strontium dithionate (R3, rhombohedral)
functional: r2SCAN+rVV10
hole mass (in the ab plane): 11 m_e
hole mass (along c): 1.0 m_e